Task: estimate the HSE result for Ag on Ga's site in zinc-blende GaP (F-43m) (net spin 3 μB at charge +1 and 2 μB at charge 0) (remark: the spin is unsure; such values missed their lab check).
Answer: E_rel (q = +1, from the q = 0 geometry) 0.14 eV, Huang–Rhys factor in charge state +1, starting from the geometry of charge state 0 7.8, ħΩ (charge +1, +1/0 configuration coordinate) 16 meV, E_rel (q = 0, from the q = +1 geometry) 0.15 eV, Huang–Rhys factor in charge state 0, starting from the geometry of charge state +1 8.0 and ħΩ (charge 0, +1/0 configuration coordinate) 17 meV

Task: estimate the DD-r²SCAN result for a pair made of Al-site Si and H in an interstitial position in sapphire (aluminum(III) oxide) (M_tot = 1 μ_B at q = -1, M_tot = 0 μ_B at q = -2, metastable state at q = -1) (remark: it has rearranged away from the named sites; such values missed their lab check).
Answer: E_rel (q = -1, from the q = -2 geometry) 2.31 eV, Huang–Rhys factor in charge state -1, starting from the geometry of charge state -2 37, ħΩ (charge -1, -1/-2 configuration coordinate) 58 meV, E_rel (q = -2, from the q = -1 geometry) 2.29 eV, Huang–Rhys factor in charge state -2, starting from the geometry of charge state -1 33 and ħΩ (charge -2, -1/-2 configuration coordinate) 64 meV

Task: estimate the DD-r²SCAN result for a pair made of Hf-site Ti and H in an interstitial position in baddeleyite-type hafnium(IV) oxide (M_tot = 0 μ_B at q = -1, M_tot = 1 μ_B at q = -2, metastable state at q = -2) (remark: one charge is never the lowest (negative U); the pair isn't bound at some charges; such values missed their lab check).
Answer: E_rel (q = -1, from the q = -2 geometry) 1.23 eV, Huang–Rhys factor in charge state -1, starting from the geometry of charge state -2 30, ħΩ (charge -1, -1/-2 configuration coordinate) 35 meV, E_rel (q = -2, from the q = -1 geometry) 1.25 eV, Huang–Rhys factor in charge state -2, starting from the geometry of charge state -1 28 and ħΩ (charge -2, -1/-2 configuration coordinate) 39 meV

Q: What does HISS give for O-site C in monoclinic zirconium(IV) oxide (at the O site with 3 Zr neighbors (average distance 2.09 Å), spin moment 1 μB in the +3 charge state and 2 μB in the +2 charge state) (remark: it has rearranged away from the named sites; one charge is never the lowest (negative U); the spin is unsure; such values missed their lab check)?
A: The E_rel (q = +3, from the q = +2 geometry) is 2.22 eV.

Task: estimate the r²SCAN result for Ga on Zn's site next to a vacancy of Zn in wurtzite ZnO (P63mc) (net spin 1 μB at charge 0 and 0 μB at charge -1) (remark: such values missed their lab check).
Answer: E_rel (q = 0, from the q = -1 geometry) 0.26 eV, Huang–Rhys factor in charge state 0, starting from the geometry of charge state -1 4.9, ħΩ (charge 0, 0/-1 configuration coordinate) 26 meV, E_rel (q = -1, from the q = 0 geometry) 0.28 eV, Huang–Rhys factor in charge state -1, starting from the geometry of charge state 0 5.4 and ħΩ (charge -1, 0/-1 configuration coordinate) 31 meV

Q: What does HSE give for a pair made of Si-site P and Si-site P in beta-trisilicon tetranitride (M_tot = 1 μ_B at q = +1, M_tot = 0 μ_B at q = 0, metastable state at q = +1) (remark: it has rearranged away from the named sites; one charge is never the lowest (negative U); such values missed their lab check)?
A: The E_rel (q = +1, from the q = 0 geometry) is 1.24 eV, the Huang–Rhys factor in charge state +1, starting from the geometry of charge state 0 is 26, the ħΩ (charge +1, +1/0 configuration coordinate) is 42 meV, the E_rel (q = 0, from the q = +1 geometry) is 1.54 eV, the Huang–Rhys factor in charge state 0, starting from the geometry of charge state +1 is 28 and the ħΩ (charge 0, +1/0 configuration coordinate) is 50 meV.

Task: estimate the HISS result for C on O's site next to interstitial Li in α-quartz SiO2 (P3221) (net spin 1 μB at charge +2 and 2 μB at charge +1, in a metastable form at charge +1) (remark: one charge is never the lowest (negative U); the pair isn't bound at some charges; such values missed their lab check).
Answer: E_rel (q = +2, from the q = +1 geometry) 2.14 eV

Q: What does HISS give for a pair made of Al-site Be and a N monovacancy in wurtzite aluminium nitride (P63mc) (total magnetic moment 0 μB for q = 0 and 1 μB for q = -1) (remark: such values missed their lab check)?
A: The E_rel (q = 0, from the q = -1 geometry) is 0.90 eV, the Huang–Rhys factor in charge state 0, starting from the geometry of charge state -1 is 16, the ħΩ (charge 0, 0/-1 configuration coordinate) is 49 meV, the E_rel (q = -1, from the q = 0 geometry) is 0.88 eV, the Huang–Rhys factor in charge state -1, starting from the geometry of charge state 0 is 15 and the ħΩ (charge -1, 0/-1 configuration coordinate) is 51 meV.

Task: estimate the HISS result for a pair made of Si-site Mg and a C interstitial in 4H-carborundum (cubic-like Si lattice site (k), N↑ − N↓ = 0 at charge +2 and 1 at charge +1 (moments in μB), local-minimum but not lowest-energy structure at charge +2) (remark: it has rearranged away from the named sites; the same atoms are lower as another defect; such values missed their lab check).
Answer: E_rel (q = +2, from the q = +1 geometry) 0.60 eV, Huang–Rhys factor in charge state +2, starting from the geometry of charge state +1 8.8, ħΩ (charge +2, +2/+1 configuration coordinate) 64 meV, E_rel (q = +1, from the q = +2 geometry) 0.60 eV, Huang–Rhys factor in charge state +1, starting from the geometry of charge state +2 8.9 and ħΩ (charge +1, +2/+1 configuration coordinate) 62 meV

Q: What does r²SCAN give for a pair made of a Zn substitutional and F in an interstitial position in diamond cubic elemental silicon (total magnetic moment 1 μB for q = 0 and 0 μB for q = -1) (remark: from an extrapolated curve; such values missed their lab check)?
A: The E_rel (q = 0, from the q = -1 geometry) is 0.11 eV and the Huang–Rhys factor in charge state 0, starting from the geometry of charge state -1 is 5.0.

Task: estimate the HISS result for S on N's site next to a vacancy of N in wurtzite GaN (P63mc) (net spin 0 μB at charge +2 and 1 μB at charge +1) (remark: the pair isn't bound at some charges; such values missed their lab check).
Answer: E_rel (q = +2, from the q = +1 geometry) 0.85 eV, Huang–Rhys factor in charge state +2, starting from the geometry of charge state +1 32, ħΩ (charge +2, +2/+1 configuration coordinate) 24 meV, E_rel (q = +1, from the q = +2 geometry) 0.81 eV, Huang–Rhys factor in charge state +1, starting from the geometry of charge state +2 29 and ħΩ (charge +1, +2/+1 configuration coordinate) 24 meV

Q: What does HSE give for P on Si's site next to a vacancy of Si in zinc-blende SiGe (F-43m) (an ordered alloy, net spin 1 μB at charge -2 and 0 μB at charge -3) (remark: the same atoms are lower as another defect; such values missed their lab check)?
A: The E_rel (q = -2, from the q = -3 geometry) is 0.12 eV, the Huang–Rhys factor in charge state -2, starting from the geometry of charge state -3 is 9.5, the ħΩ (charge -2, -2/-3 configuration coordinate) is 13 meV, the E_rel (q = -3, from the q = -2 geometry) is 0.14 eV, the Huang–Rhys factor in charge state -3, starting from the geometry of charge state -2 is 10 and the ħΩ (charge -3, -2/-3 configuration coordinate) is 13 meV.

Task: estimate the HISS result for a pair made of Zn-site Mg and O-site N in InGaZnO4 (indium gallium zinc oxide) (P2/m) (ordered cation arrangement, at the O site with 2 Ga and 2 Zn nearest neighbours, mean distance 2.03 Å, net magnetization 1 μB in charge state +2 and 0 μB in charge state +1, metastable structure in charge state +2) (remark: one charge is never the lowest (negative U); the pair isn't bound at some charges; such values missed their lab check).
Answer: E_rel (q = +2, from the q = +1 geometry) 1.57 eV, Huang–Rhys factor in charge state +2, starting from the geometry of charge state +1 41, ħΩ (charge +2, +2/+1 configuration coordinate) 35 meV, E_rel (q = +1, from the q = +2 geometry) 1.68 eV, Huang–Rhys factor in charge state +1, starting from the geometry of charge state +2 40 and ħΩ (charge +1, +2/+1 configuration coordinate) 39 meV

Task: estimate the HSE result for a pair made of O-site C and an O monovacancy in β-gallium sesquioxide (C2/m) (4-fold Ga-coordinated O site (mean distance 2.01 Å) and 3-fold Ga-coordinated O site (mean distance 1.87 Å), total magnetic moment 1 μB for q = -1 and 0 μB for q = -2, metastable configuration for q = -1) (remark: one charge is never the lowest (negative U); such values missed their lab check).
Answer: E_rel (q = -1, from the q = -2 geometry) 1.07 eV, Huang–Rhys factor in charge state -1, starting from the geometry of charge state -2 27, ħΩ (charge -1, -1/-2 configuration coordinate) 33 meV, E_rel (q = -2, from the q = -1 geometry) 1.20 eV, Huang–Rhys factor in charge state -2, starting from the geometry of charge state -1 26 and ħΩ (charge -2, -1/-2 configuration coordinate) 40 meV

Task: estimate the DD-r²SCAN result for Y-site Bi in cubic yttrium sesquioxide (Ia-3) (at the Y site with 6 O neighbors (average distance 2.28 Å), spin moment 1 μB in the +1 charge state and 0 μB in the 0 charge state) (remark: one charge is never the lowest (negative U); such values missed their lab check).
Answer: E_rel (q = +1, from the q = 0 geometry) 1.05 eV, Huang–Rhys factor in charge state +1, starting from the geometry of charge state 0 18, ħΩ (charge +1, +1/0 configuration coordinate) 54 meV, E_rel (q = 0, from the q = +1 geometry) 1.16 eV, Huang–Rhys factor in charge state 0, starting from the geometry of charge state +1 20 and ħΩ (charge 0, +1/0 configuration coordinate) 54 meV

Task: estimate the HISS result for N in an interstitial position in ordered Hf0.5Zr0.5O2 (Pc) (total magnetic moment 1 μB for q = -2 and 0 μB for q = -3) (remark: one charge is never the lowest (negative U); the same atoms are lower as another defect; such values missed their lab check).
Answer: E_rel (q = -2, from the q = -3 geometry) 1.61 eV, Huang–Rhys factor in charge state -2, starting from the geometry of charge state -3 48, ħΩ (charge -2, -2/-3 configuration coordinate) 29 meV, E_rel (q = -3, from the q = -2 geometry) 1.78 eV, Huang–Rhys factor in charge state -3, starting from the geometry of charge state -2 49 and ħΩ (charge -3, -2/-3 configuration coordinate) 33 meV

Task: estimate the r²SCAN result for Hf-site Sn in HfSiO4 (hafnium(IV) silicate) (I41/amd) (total magnetic moment 1 μB for q = -1 and 0 μB for q = -2) (remark: one charge is never the lowest (negative U); such values missed their lab check).
Answer: E_rel (q = -1, from the q = -2 geometry) 1.21 eV, Huang–Rhys factor in charge state -1, starting from the geometry of charge state -2 24, ħΩ (charge -1, -1/-2 configuration coordinate) 44 meV, E_rel (q = -2, from the q = -1 geometry) 1.22 eV, Huang–Rhys factor in charge state -2, starting from the geometry of charge state -1 25 and ħΩ (charge -2, -1/-2 configuration coordinate) 42 meV

Q: What does HISS give for a Zn monovacancy in sphalerite zinc monoselenide (total magnetic moment 1 μB for q = -1 and 0 μB for q = -2) (remark: from an extrapolated curve; such values missed their lab check)?
A: The E_rel (q = -1, from the q = -2 geometry) is 0.36 eV and the Huang–Rhys factor in charge state -1, starting from the geometry of charge state -2 is 26.

Q: What does HSE give for B on N's site in BN (F-43m) (net spin 0 μB at charge +2 and 1 μB at charge +1) (remark: the spin is unsure; such values missed their lab check)?
A: The E_rel (q = +2, from the q = +1 geometry) is 0.75 eV, the Huang–Rhys factor in charge state +2, starting from the geometry of charge state +1 is 8.7, the ħΩ (charge +2, +2/+1 configuration coordinate) is 78 meV, the E_rel (q = +1, from the q = +2 geometry) is 0.96 eV, the Huang–Rhys factor in charge state +1, starting from the geometry of charge state +2 is 8.3 and the ħΩ (charge +1, +2/+1 configuration coordinate) is 110 meV.

Q: What does DD-r²SCAN give for In on the P site in zinc-blende indium monophosphide (F-43m) (total magnetic moment 2 μB for q = 0 and 1 μB for q = -1) (remark: such values missed their lab check)?
A: The E_rel (q = 0, from the q = -1 geometry) is 0.24 eV, the Huang–Rhys factor in charge state 0, starting from the geometry of charge state -1 is 17, the ħΩ (charge 0, 0/-1 configuration coordinate) is 13 meV, the E_rel (q = -1, from the q = 0 geometry) is 0.26 eV, the Huang–Rhys factor in charge state -1, starting from the geometry of charge state 0 is 17 and the ħΩ (charge -1, 0/-1 configuration coordinate) is 14 meV.

Task: estimate the r²SCAN result for a vacancy of Sn in rutile SnO2 (P42/mnm) (net spin 1 μB at charge -1 and 2 μB at charge -2, in a metastable form at charge -1) (remark: may be a broken-symmetry spin state; one charge is never the lowest (negative U); such values missed their lab check).
Answer: E_rel (q = -1, from the q = -2 geometry) 0.45 eV, Huang–Rhys factor in charge state -1, starting from the geometry of charge state -2 8.0, ħΩ (charge -1, -1/-2 configuration coordinate) 38 meV, E_rel (q = -2, from the q = -1 geometry) 0.47 eV, Huang–Rhys factor in charge state -2, starting from the geometry of charge state -1 8.3 and ħΩ (charge -2, -1/-2 configuration coordinate) 41 meV

Q: What does DD-r²SCAN give for Fe on La's site in hexagonal La2O3 (P-3m1) (net spin 6 μB at charge +3 and 7 μB at charge +2, in a metastable form at charge +3) (remark: the same atoms are lower as another defect; may be a broken-symmetry spin state; such values missed their lab check)?
A: The E_rel (q = +3, from the q = +2 geometry) is 1.02 eV, the Huang–Rhys factor in charge state +3, starting from the geometry of charge state +2 is 35, the ħΩ (charge +3, +3/+2 configuration coordinate) is 23 meV, the E_rel (q = +2, from the q = +3 geometry) is 1.14 eV, the Huang–Rhys factor in charge state +2, starting from the geometry of charge state +3 is 38 and the ħΩ (charge +2, +3/+2 configuration coordinate) is 25 meV.

Task: estimate the r²SCAN result for a pair made of In-site Mg and an In monovacancy in bixbyite diindium trioxide (In sites: CN = 6 to O, d_avg = 2.18 Å, and CN = 6 to O, d_avg = 2.19 Å, M = 4 μB (q = +2), 3 μB (q = +1)) (remark: the same atoms are lower as another defect; one charge would lose its carrier to a band; from an extrapolated curve; such values missed their lab check).
Answer: E_rel (q = +2, from the q = +1 geometry) 0.33 eV and Huang–Rhys factor in charge state +2, starting from the geometry of charge state +1 9.5

Q: What does HISS give for a Zn substitutional in C (carbon) (Fd-3m) (total magnetic moment 1 μB for q = -1 and 0 μB for q = -2) (remark: such values missed their lab check)?
A: The E_rel (q = -1, from the q = -2 geometry) is 0.17 eV, the Huang–Rhys factor in charge state -1, starting from the geometry of charge state -2 is 2.7, the ħΩ (charge -1, -1/-2 configuration coordinate) is 63 meV, the E_rel (q = -2, from the q = -1 geometry) is 0.18 eV, the Huang–Rhys factor in charge state -2, starting from the geometry of charge state -1 is 2.7 and the ħΩ (charge -2, -1/-2 configuration coordinate) is 67 meV.